First-principles data

crystal & symmetry & system & method & remark & formation energy [eV] \\
\hline
MgCd2SeTe2 & Cm & neutral Te vacancy (site 2 of 4), 36-atom cell, from the pure elements & r²SCAN & - & 3.11 \\
B2 WMo & Pm-3m & neutral Mo vacancy, 32-atom cell, Mo-rich & GGA-PBEsol & doubtful & 3.39 \\
monoclinic SnAg₅Mg₆ & C2/m, monoclinic & neutral silver vacancy defect (VAg) (site 3 of 3), 24-atom supercell, elemental reference states & HSE & doubtful: it includes the strain energy of another functional's geometry & 0.60 \\
PbCdSn2Se4 & P-1 & neutral Se vacancy (next to 1 Cd, 2 Pb and 3 Sn), 32-atom cell, from the pure elements & LDA & doubtful: it includes the strain energy of another functional's geometry & 2.44 \\
trigonal Al₆Ga₂Co & P31m, trigonal & neutral gallium vacancy defect (VGa), 54-atom supercell, elemental reference states & rev-vdW-DF2 & doubtful: it includes the strain energy of another functional's geometry & 1.29 \\
tetragonal Pd₉FeMg₂ & P4/mmm, tetragonal & neutral iron-on-palladium antisite (FePd) (site 1 of 4), 48-atom supercell, elemental reference states & BEEF-vdW & doubtful: it includes the strain energy of another functional's geometry & -0.18 \\
Mo2S3Se & R3m & neutral Se vacancy (site 1 of 2), 36-atom cell, from the pure elements & r²SCAN+D3(BJ)+SOC & doubtful: it includes the strain energy of another functional's geometry & 2.75 \\
trigonal Pt₂SnS₂Se₄ & P3m1, trigonal & neutral selenium vacancy defect (VSe) (site 2 of 4), 36-atom supercell, elemental reference states & PET-MAD-S 1.6+D3(BJ) (machine-learned potential) & - & 2.72 \\
tetragonal Zn₂PBr & I-42d, tetragonal & neutral phosphorus-on-bromine antisite (PBr), 32-atom supercell, elemental reference states & LDA & doubtful: it includes the strain energy of another functional's geometry & 3.21 \\
tetragonal AgAu₅Ba₈ & I-4, tetragonal & neutral silver-on-gold antisite (AgAu) (site 1 of 2), 28-atom supercell, elemental reference states & MACE-MPA-0 (machine-learned potential) & - & 0.98 \\
monoclinic ordered Ge₀.₂₅Si₀.₇₅ & Pm, monoclinic & neutral silicon vacancy defect (VSi) (site 11 of 12), Ge-rich limit, 32-atom supercell & GGA-PBEsol & - & 3.26 \\
lenaite (FeAgS₂) & - & neutral sulfur vacancy defect (VS), 40-atom supercell, elemental reference states & MACE-MPA-0 (machine-learned potential) & - & 1.94 \\
Cs5AgO2Te & P4/mmm & neutral O vacancy, 36-atom cell, from the pure elements & HSE & doubtful: it includes the strain energy of another functional's geometry & 3.23 \\
orthorhombic Sn₂HfSiO₈ & Immm, orthorhombic & neutral oxygen vacancy defect (VO) (next to 1 Si and 2 Sn), 24-atom supercell, elemental reference states & GGA-PBEsol & - & 3.57 \\
triclinic TaHf₄SSe₉ & P1, triclinic & neutral selenium vacancy defect (VSe) (site 5 of 9), 30-atom supercell, elemental reference states & PET-OMAD-S (machine-learned potential) & doubtful: it includes the strain energy of another functional's geometry & 3.06 \\
monoclinic ordered HfS₀.₂₅Se₁.₇₅ & Pm, monoclinic & neutral selenium vacancy defect (VSe) (site 3 of 7), 24-atom supercell, elemental reference states & optB88-vdW & doubtful: it includes the strain energy of another functional's geometry & 4.05 \\
orthorhombic PtFeRuNb & Pmmm, orthorhombic & neutral niobium-on-ruthenium antisite (NbRu), 32-atom supercell, elemental reference states & r²SCAN & - & 0.85 \\
Sr3Pt4Zn4 & I-42m & neutral Zn vacancy, 33-atom cell, from the pure elements & GGA-PBEsol & doubtful & 1.32 \\
hexagonal Ir₆CrV & P-6m2, hexagonal & neutral vanadium-on-iridium antisite (site 1 of 2), 24-atom supercell, elemental reference states & SCAN & doubtful: it includes the strain energy of another functional's geometry & -0.33 \\
cubic AuPtCa₂ & Fm-3m, cubic & neutral nitrogen in an interstitial position (Nᵢ), 32-atom supercell, elemental reference states & r²SCAN+D3(BJ)-ATM & doubtful & -0.12 \\
TiNbAl6 & C2/m & neutral Al vacancy (next to 8 Al, 1 Nb and 3 Ti), 24-atom cell, from the pure elements & GGA-PBEsol & - & 2.80 \\
tetragonal Ni₂PtFe & I4/mmm, tetragonal & neutral nickel vacancy defect (VNi) (site 2 of 2), 48-atom supercell, elemental reference states & r²SCAN & - & 1.49 \\
BaSrMg4 & F-43m & neutral Ba interstitial, 24-atom cell, from the pure elements & r²SCAN & - & 2.35 \\
Ga8N7P & Cm & neutral Ga vacancy (site 5 of 6), 32-atom cell, from the pure elements & MS1 & doubtful: it includes the strain energy of another functional's geometry & 5.54 \\
monoclinic Ga₆AsSb₅ & C2, monoclinic & neutral fluorine in an interstitial position (Fᵢ), 36-atom supercell, elemental reference states & HSE & doubtful: it includes the strain energy of another functional's geometry & -1.64 \\
monoclinic TiWO₄ & P2₁, monoclinic & neutral titanium-on-tungsten antisite (TiW), 24-atom supercell, elemental reference states & r²SCAN & - & -4.18 \\
ordered W₀.₆Mo₀.₄S₂ & - & neutral sulfur vacancy defect (VS) (site 4 of 5) in a sheet, 30-atom supercell, elemental reference states & GGA-PBEsol & - & 3.10 \\
trigonal Ga₄NP₂As & P3m1, trigonal & neutral gallium self-interstitial (Gaᵢ), 32-atom supercell, elemental reference states & vdW-DF-C09 & doubtful: it includes the strain energy of another functional's geometry & 1.41 \\
monoclinic HfSc₆MgN₈ & C2/m, monoclinic & neutral scandium vacancy defect (VSc) (site 1 of 3), 48-atom supercell, elemental reference states & optB88-vdW & doubtful: it includes the strain energy of another functional's geometry & 9.22 \\
rhombohedral SrBaPBr & R3m, rhombohedral & neutral strontium vacancy defect (VSr), 28-atom supercell, elemental reference states & r²SCAN & - & 4.80 \\
triclinic Mo₂TiZr₃N₆ & P-1, triclinic & neutral nitrogen vacancy defect (VN) (next to 1 Mo, 2 Ti and 3 Zr), 36-atom supercell, elemental reference states & PET-OMAD-S (machine-learned potential) & - & 3.43 \\
SnGeO2 & P4/nmm & neutral H interstitial, 32-atom cell, from the pure elements & rVV10 & doubtful & 1.30 \\